Calculated properties

formula	functional	remark	result
tetragonal TiAl(101) grown on cubic K2O(111)	r2SCAN+rVV10	this method failed a lab check: work of separation	separation work 0.42 J/m^2
hexagonal Mg(0001) grown on monoclinic CaGa4O7(100)	r2SCAN+rVV10	this method failed a lab check: work of separation	separation work 1.82 J/m^2
Im-3m Fe(100) on C2/c CaAl4O7(100)	r2SCAN+rVV10	this method failed a lab check: work of separation	separation work 1.09 J/m^2
P21/c HfO2(11-1) on C2/c Y2SiO5(10-1)	r2SCAN+rVV10	-	separation work 1.65 J/m^2; minimum interfacial distance 2.05 Å; dipole potential step across the interface 0.36 eV